When a Si dangling bond (backed by three C) with N in place of the Si near the interface of SiO2 on the polar faces of 4H-SiC (model 2) (in the 4H-SiC, 0.8 Å away from interface 1 with SiO2, Si face (0001)) is calculated with r2SCAN (remark: one site in one model; the same calculation in HSE06 missed its lab check), the thermodynamic transition level ε(+1/0) relative to the 4H-SiC valence band maximum is 0.46 eV.